Computed values

At the DFT-r2SCAN level, Co3Ni [Pm-3m] shows a crystal density of 9.15 g/cc, a decomposition energy ΔEd (compound minus competing phases) of 12 meV/atom, a cohesive energy of the solid of 4.69 eV atom⁻¹ and an electronic DOS g(EF) of 0.72 per eV per atom.

According to DFT-r2SCAN, BeCu [R-3m, #166] has a crystal density of 6.24 g/cc, a cohesive energy of the solid of 3.92 eV atom⁻¹ and an electronic DOS g(EF) of 0.302 per eV per atom.

According to r²SCAN+rVV10, TaAuCu2Te4 [Pma2, #28] has a crystal density of 7.81 g/cc, a decomposition energy ΔEd (compound minus competing phases) of -2 meV/atom and a cohesive energy of the solid of 4.07 eV atom⁻¹.

According to DFT-r2SCAN, Sn2Ca6NCl [Fm-3m, #225] has a crystal density of 3.37 g/cc, a decomposition energy ΔEd (compound minus competing phases) of 11 meV/atom and a cohesive energy of the solid of 3.69 eV atom⁻¹.

According to DFT-r2SCAN, strontium gallate (SrGa2O4) [Pmmn, #59] has a crystal density of 5.45 g/cc, a decomposition energy ΔEd (compound minus competing phases) of 54 meV/atom and a cohesive energy of the solid of 5.06 eV atom⁻¹.

According to DFT-r2SCAN, AlInO3 [Pnma, #62] has a crystal density of 6.44 g/cc, a decomposition energy ΔEd (compound minus competing phases) of 47 meV/atom and a cohesive energy of the solid of 5.44 eV atom⁻¹.

At the r²SCAN+rVV10 level, In2P2O7 [P2_1/c, #14] shows a crystal density of 4.24 g/cc, a decomposition energy ΔEd (compound minus competing phases) of 54 meV/atom and a cohesive energy of the solid of 5.10 eV atom⁻¹.

At the rev-vdW-DF2 level, HfSe5 [Cmcm] shows a crystal density of 6.12 g/cc, a decomposition energy ΔEd (compound minus competing phases) of 15 meV/atom and an electronic DOS g(EF) of 0.00 per eV per atom.

At the r²SCAN+U level, Mn2SrO3 [Cmc2_1, #36] shows a crystal density of 4.43 g/cc.

According to DFT-r2SCAN, Al9Rh4Sc11 [Cmmm, #65] has a crystal density of 4.26 g/cc, a decomposition energy ΔEd (compound minus competing phases) of 25 meV/atom, a cohesive energy of the solid of 4.80 eV atom⁻¹ and an electronic DOS g(EF) of 0.48 per eV per atom.

According to DFT-r2SCAN, BePd2 [R-3m, #166] has a crystal density of 9.58 g/cc, a decomposition energy ΔEd (compound minus competing phases) of 132 meV/atom, a cohesive energy of the solid of 4.36 eV atom⁻¹ and an electronic DOS g(EF) of 0.30 per eV per atom.

At the r²SCAN+rVV10 level, RbSbS2 [C2/c, #15] shows a crystal density of 3.57 g/cc and a cohesive energy of the solid of 3.30 eV atom⁻¹.

According to DFT-r2SCAN, AlTi3N [Pm-3m, #221] has a crystal density of 4.41 g/cc, a decomposition energy ΔEd (compound minus competing phases) of 54 meV/atom, a cohesive energy of the solid of 5.52 eV atom⁻¹ and an electronic DOS g(EF) of 0.78 per eV per atom.

At the DFT-r2SCAN level, brownmillerite-type dicalcium aluminate shows a crystal density of 3.50 g/cc, a decomposition energy ΔEd (compound minus competing phases) of -2 meV/atom and a cohesive energy of the solid of 6.15 eV atom⁻¹. As measured, it has a density of 3.481 g/cm³ (X-ray density).

At the DFT-r2SCAN level, BeB6C [C2/m, #12] shows a crystal density of 2.52 g/cc, a decomposition energy ΔEd (compound minus competing phases) of -37 meV/atom and a cohesive energy of the solid of 6.26 eV atom⁻¹.

According to r²SCAN+U, stishovite (silica) [P4_2/mnm, #136] has a crystal density of 4.27 g/cc. Experimentally, SiO2 (P42/mnm) has a density of 4.289 g/cm³ (stishovite).

According to DFT-r2SCAN, ZrMg [Pm-3m, #221] has a crystal density of 4.39 g/cc, a cohesive energy of the solid of 3.62 eV atom⁻¹ and an electronic DOS g(EF) of 0.481 per eV per atom.

At the r²SCAN+rVV10 level, SnCs5As2P [P2_1/c, #14] shows a crystal density of 4.63 g/cc, a decomposition energy ΔEd (compound minus competing phases) of 11 meV/atom and a cohesive energy of the solid of 2.46 eV atom⁻¹.

At the r²SCAN+rVV10 level, Sc2O [Pn-3m, #224] shows a crystal density of 3.19 g/cc, a decomposition energy ΔEd (compound minus competing phases) of 200 meV/atom, a cohesive energy of the solid of 5.75 eV atom⁻¹ and an electronic DOS g(EF) of 0.82 per eV per atom.

According to DFT-r2SCAN, MnCuSn4 [P4/mcc] has a crystal density of 7.92 g/cc, a decomposition energy ΔEd (compound minus competing phases) of 145 meV/atom, a cohesive energy of the solid of 3.26 eV atom⁻¹ and an electronic DOS g(EF) of 0.55 per eV per atom.

According to DFT-r2SCAN, Al5Ga4 [R-3m, #166] has a crystal density of 4.58 g/cc, a decomposition energy ΔEd (compound minus competing phases) of 52 meV/atom, a cohesive energy of the solid of 3.21 eV atom⁻¹ and an electronic DOS g(EF) of 0.37 per eV per atom.

At the DFT-r2SCAN level, PtPdOs2Zr2Hf2Sb4 [Pmm2, #25] shows a crystal density of 11.14 g/cc, a decomposition energy ΔEd (compound minus competing phases) of 6 meV/atom and a cohesive energy of the solid of 5.86 eV atom⁻¹.

At the r²SCAN+U level, FeMnF5 [C2/c, #15] shows a crystal density of 3.71 g/cc and a decomposition energy ΔEd (compound minus competing phases) of 17 meV/atom.

According to optB86b-vdW, TlF [Fm-3m] has a crystal density of 8.52 g/cc and a decomposition energy ΔEd (compound minus competing phases) of 34 meV/atom. As measured, TlF (Pbcm) has a density of 8.23 g/cm³ (277 K).